DFT results

crystal, space group, functional, result
Cs3YSb2Te6, C2/m, r2SCAN+rVV10, average volume of cesium atoms by Bader partitioning 40.2 Å³; average volume of yttrium atoms by Bader partitioning 16.9 Å³; average volume of antimony atoms by Bader partitioning 25.5 Å³; average volume of tellurium atoms by Bader partitioning 46.5 Å³
RbCdScCl6, P-31c, r2SCAN+rVV10, average volume of rubidium atoms by Bader partitioning 28.9 Å³; average volume of cadmium atoms by Bader partitioning 15.8 Å³; average volume of scandium atoms by Bader partitioning 9.6 Å³; average volume of chlorine atoms by Bader partitioning 33.3 Å³
FrH₂Rb, P4/mmm, r2SCAN+rVV10, average volume of francium atoms by Bader partitioning 46.2 Å³; average volume of rubidium atoms by Bader partitioning 33.3 Å³; average volume of hydrogen atoms by Bader partitioning 20.6 Å³
O₇P₂RbTi, P2₁/c, r2SCAN+U, average volume of rubidium atoms by Bader partitioning 26.0 Å³; average volume of titanium atoms by Bader partitioning 8.3 Å³; average volume of phosphorus atoms by Bader partitioning 2.8 Å³; average volume of oxygen atoms by Bader partitioning 16.1 Å³
Cu₂Mg₃Sr₂, C2/m, r2SCAN meta-GGA, average volume of strontium atoms by Bader partitioning 22.9 Å³; average volume of magnesium atoms by Bader partitioning 16.1 Å³; average volume of copper atoms by Bader partitioning 42.0 Å³
AuSn, I4/mmm, r2SCAN meta-GGA, average volume of gold atoms by Bader partitioning 24.4 Å³; average volume of tin atoms by Bader partitioning 22.6 Å³
PtRh₂Y₄, R3̄m, r2SCAN meta-GGA, average volume of yttrium atoms by Bader partitioning 16.5 Å³; average volume of rhodium atoms by Bader partitioning 33.0 Å³; average volume of platinum atoms by Bader partitioning 27.7 Å³
Cl₄ITl, Fddd, r2SCAN+rVV10, average volume of thallium atoms by Bader partitioning 32.1 Å³; average volume of iodine atoms by Bader partitioning 25.8 Å³; average volume of chlorine atoms by Bader partitioning 31.0 Å³
Ga₂GeNi₅, I4/mmm, r2SCAN meta-GGA, average volume of nickel atoms by Bader partitioning 11.2 Å³; average volume of gallium atoms by Bader partitioning 11.5 Å³; average volume of germanium atoms by Bader partitioning 13.1 Å³
Gd₂O₁₂W₃, Pba2, r2SCAN meta-GGA, average volume of gadolinium atoms by Bader partitioning 14.8 Å³; average volume of tungsten atoms by Bader partitioning 12.0 Å³; average volume of oxygen atoms by Bader partitioning 17.8 Å³
Ir₂La₄Ni, C2/m, r2SCAN meta-GGA, average volume of lanthanum atoms by Bader partitioning 27.5 Å³; average volume of nickel atoms by Bader partitioning 22.3 Å³; average volume of iridium atoms by Bader partitioning 32.4 Å³
NiRuTi₄, P4/mmm, r2SCAN meta-GGA, average volume of titanium atoms by Bader partitioning 12.4 Å³; average volume of nickel atoms by Bader partitioning 18.1 Å³; average volume of ruthenium atoms by Bader partitioning 20.9 Å³
B₂NiO₆Sr₂, C2/m, r2SCAN+U, average volume of strontium atoms by Bader partitioning 15.6 Å³; average volume of nickel atoms by Bader partitioning 8.9 Å³; average volume of boron atoms by Bader partitioning 1.6 Å³; average volume of oxygen atoms by Bader partitioning 13.5 Å³
Ba₂CuS₅Sn, Cmc2₁, r2SCAN+rVV10, average volume of barium atoms by Bader partitioning 25.7 Å³; average volume of copper atoms by Bader partitioning 13.8 Å³; average volume of tin atoms by Bader partitioning 15.4 Å³; average volume of sulfur atoms by Bader partitioning 28.9 Å³
Mg4CoZn, I4/mcm, r2SCAN meta-GGA, average volume of magnesium atoms by Bader partitioning 9.3 Å³; average volume of cobalt atoms by Bader partitioning 39.5 Å³; average volume of zinc atoms by Bader partitioning 35.1 Å³
HfNa₂STe₂, C2/m, r2SCAN+rVV10, average volume of sodium atoms by Bader partitioning 9.8 Å³; average volume of hafnium atoms by Bader partitioning 14.2 Å³; average volume of tellurium atoms by Bader partitioning 45.0 Å³; average volume of sulfur atoms by Bader partitioning 34.0 Å³
Au₂Sb₂Sr, P4/nmm, r2SCAN+rVV10, average volume of strontium atoms by Bader partitioning 20.5 Å³; average volume of gold atoms by Bader partitioning 26.6 Å³; average volume of antimony atoms by Bader partitioning 26.8 Å³
BiF₅Hg, C2/c, r2SCAN meta-GGA, average volume of bismuth atoms by Bader partitioning 17.8 Å³; average volume of mercury atoms by Bader partitioning 18.5 Å³; average volume of fluorine atoms by Bader partitioning 13.4 Å³
Y2Co2Ru, C2/c, r2SCAN meta-GGA, average volume of yttrium atoms by Bader partitioning 15.7 Å³; average volume of cobalt atoms by Bader partitioning 18.0 Å³; average volume of ruthenium atoms by Bader partitioning 24.8 Å³
Cl₂F₂V, P2/c, r2SCAN+U+rVV10, average volume of vanadium atoms by Bader partitioning 7.5 Å³; average volume of chlorine atoms by Bader partitioning 29.6 Å³; average volume of fluorine atoms by Bader partitioning 13.8 Å³
Au₃PtSr₂Zn₄, P4̄m2, r2SCAN meta-GGA, average volume of strontium atoms by Bader partitioning 18.9 Å³; average volume of platinum atoms by Bader partitioning 25.7 Å³; average volume of gold atoms by Bader partitioning 27.7 Å³; average volume of zinc atoms by Bader partitioning 15.4 Å³
Hf₂PPd₈, Immm, r2SCAN meta-GGA, average volume of hafnium atoms by Bader partitioning 12.5 Å³; average volume of palladium atoms by Bader partitioning 17.1 Å³; average volume of phosphorus atoms by Bader partitioning 12.5 Å³
Al₂Ca₆Sb, Immm, r2SCAN meta-GGA, average volume of calcium atoms by Bader partitioning 19.2 Å³; average volume of aluminum atoms by Bader partitioning 47.9 Å³; average volume of antimony atoms by Bader partitioning 63.0 Å³
ScMo2Mn9, C2, r2SCAN meta-GGA, average volume of scandium atoms by Bader partitioning 11.6 Å³; average volume of molybdenum atoms by Bader partitioning 18.2 Å³; average volume of manganese atoms by Bader partitioning 14.3 Å³
Ba₂Ga₇Si, P4̄m2, r2SCAN meta-GGA, average volume of barium atoms by Bader partitioning 25.8 Å³; average volume of gallium atoms by Bader partitioning 21.0 Å³; average volume of silicon atoms by Bader partitioning 23.0 Å³
Ag₃Au₂Zn₉, C2/m, r2SCAN meta-GGA, average volume of silver atoms by Bader partitioning 18.0 Å³; average volume of gold atoms by Bader partitioning 21.2 Å³; average volume of zinc atoms by Bader partitioning 13.9 Å³
Rb₂SeTeTl, P2₁/m, r2SCAN+rVV10, average volume of rubidium atoms by Bader partitioning 30.2 Å³; average volume of thallium atoms by Bader partitioning 30.6 Å³; average volume of tellurium atoms by Bader partitioning 52.9 Å³; average volume of selenium atoms by Bader partitioning 46.7 Å³
YV2Ga4, I4/mmm, r2SCAN meta-GGA, average volume of yttrium atoms by Bader partitioning 15.1 Å³; average volume of vanadium atoms by Bader partitioning 12.9 Å³; average volume of gallium atoms by Bader partitioning 18.8 Å³
Ru₄ScZr₅, P4/mmm, r2SCAN meta-GGA, average volume of scandium atoms by Bader partitioning 15.6 Å³; average volume of zirconium atoms by Bader partitioning 16.4 Å³; average volume of ruthenium atoms by Bader partitioning 22.3 Å³
Al₄Au₂Y, Pnma, r2SCAN meta-GGA, average volume of yttrium atoms by Bader partitioning 15.7 Å³; average volume of gold atoms by Bader partitioning 35.4 Å³; average volume of aluminum atoms by Bader partitioning 10.2 Å³
AgIn3, R-3m, r2SCAN meta-GGA, average volume of silver atoms by Bader partitioning 21.8 Å³; average volume of indium atoms by Bader partitioning 24.3 Å³
La11Pd4Ag9, Cmmm, r2SCAN meta-GGA, average volume of lanthanum atoms by Bader partitioning 24.0 Å³; average volume of palladium atoms by Bader partitioning 24.8 Å³; average volume of silver atoms by Bader partitioning 29.0 Å³